Simulation summary

Compound & Space group & Case & Theory & Remark & Result \\
\hline
Ca5Ir3S12 & P-62m & -0.8% uniaxial strain along [1-100] & GGA-PBEsol & - & D(E) averaged from about 0.4 eV below to about 0.4 eV above E_F 0.596 states/eV per atom; E(ε) − E(0) 0.105 meV/atom; axial stress under uniaxial loading (tensile positive) -0.269 GPa \\
CaCu2GeS4 & I-42m & - & MACE-MPA-0 (machine-learned potential) & - & frequency of the lowest Γ-point optical mode (negative values denote imaginary frequencies) 63.95 cm⁻¹ \\
Ca2As2O7 & P-1 & - & GGA-PBEsol & - & optical absorption threshold at 10 per micron 4.472 eV; reflectivity R(λ = 589 nm) 9.427 %; n(589 nm) 1.886; optical constant k at λ = 589 nm 0.000; n(193 nm) 1.944; optical constant k at λ = 193 nm 0.543 \\
La4Ti3O12 & R-3 & -0.8% biaxial strain in the (0001) plane & r²SCAN & doubtful & hole effective mass (harmonic mean over directions) 1.485 m0 \\
orthorhombic MnAl6 & - & +1.2% shear strain between [001] and [100] & vdW-DF-cx & - & D(E) averaged from about 0.4 eV below to about 0.4 eV above E_F 0.333 states/eV per atom \\
ZrIr2Pd & P4/mmm & - & vdW-DF-cx & - & elastic stiffness coefficient c13 202.8 GPa; elastic stiffness coefficient c33 364.2 GPa; elastic stiffness coefficient c44 168.3 GPa; Poisson's ratio (Hill) 0.280; aggregate compressional wave velocity V_P 5.288 km s⁻¹; transverse acoustic velocity v_T in polycrystalline form 2.921 km s⁻¹ \\
TiHf2NbO8 & C222 & - & r²SCAN+D3(BJ) & - & calculated bandgap energy 0.2 eV \\
NbTaV2C4 & C2/m & - & SCAN & - & D(E) averaged from about 0.2 eV below to about 0.2 eV above E_F 0.414 states/eV per atom \\
Li2MgBeN2 & R3m & - & HSE & doubtful: it includes the strain energy of another functional's geometry & ΔH_f -0.6 eV per atom \\
Cd4AgAl3 & P4/mmm & - & PET-MAD-S 1.6 (machine-learned potential) & - & frequency of the lowest Γ-point optical mode (negative values denote imaginary frequencies) 24.52 cm⁻¹ \\
Bi8SeS5 & C2/m & - & mBEEF & - & calculated bandgap energy 0.0 eV \\
LiCoCl3 & Cmc21 & spins ferromagnetic & PBEsol+SOC & - & maximum local spin moment 2.421 μ_B; largest orbital moment magnitude on any atom 0.176 μ_B \\
TiRh2Al5 & Cm & +0.8% uniaxial strain along [001] & PET-MAD-S 1.6 (machine-learned potential) & - & E(ε) − E(0) 0.020 meV/atom; axial stress under uniaxial loading (tensile positive) 0.149 GPa \\
Hg3Zn3Se4Te2 & P3m1 & +2% biaxial strain in the (0001) plane & r²SCAN & - & calculated bandgap energy 0.0 eV \\
dry ice (CO2) & - & at 1.5 GPa & HSEsol & - & CBM effective mass 0.70 m0 \\
GaAl5N5Sb & P3m1 & - & HSE & - & calculated bandgap energy 0.0 eV \\
ScTi4Mg5 & P4/mmm & - & GGA-PBEsol & doubtful & D(E) averaged from about 0.2 eV below to about 0.2 eV above E_F 1.111 states/eV per atom; maximum local spin moment 0.615 μ_B \\
CdHg4Se2Te3 & I-4m2 & - & SG4 & - & elastic stiffness coefficient c44 18.72 GPa; Poisson's ratio (Hill) 0.364; aggregate compressional wave velocity V_P 2.880 km s⁻¹; transverse acoustic velocity v_T in polycrystalline form 1.332 km s⁻¹; Debye temperature from elastic constants 140.3 K \\
TiAsSe4 & P2/m & - & rev-vdW-DF2 & - & volume per atom 23 Å^3/atom \\
Sb3InTe6 & R3m & - & r²SCAN+D3(BJ) & - & volume per atom 32 Å^3/atom \\
Pt4GeS5 & R-3m & - & HSE & - & calculated bandgap energy 0.0 eV \\
Cu3Ag2Sn & Amm2 & +3.6% uniaxial strain along [100], other dimensions held & WC & - & D(E) averaged from about 0.2 eV below to about 0.2 eV above E_F 0.302 states/eV per atom \\
Cr6AgSe8 & R-3 & - & PBEsol+DMFT & - & largest screened d-shell local moment in the paramagnetic phase 0.384 μ_B; maximum instantaneous local moment of a d shell 1.983 μ_B; mass enhancement factor 1.381 \\
TiCoCu & I4mm & at 7.5 GPa & TM & - & total magnetic moment per atom 0.2 Bohr magnetons per atom \\